First-principles data

* CsIr<sub>3</sub>Te<sub>8</sub> (C2/m): DFT-r2SCAN atomic volume 31.7 Å3/atom
* Pb<sub>2</sub>TeZr<sub>5</sub>(011) slab (Cmcm): r2SCAN+rVV10 WF 3.82 eV